| formula | symmetry | system | method | mean density of states in a window of roughly ±0.4 eV centred on E_F [states/eV per atom] |
|---|---|---|---|---|
| Mo6 Nb1 W1 | P4/mmm | Nb_{W}× center, 32-atom supercell | r2SCAN | 0.464 |
| Ge7SiC4 | P3m1 | neutral C vacancy (site 1 of 4), 36-atom cell | r2SCAN | 0.150 |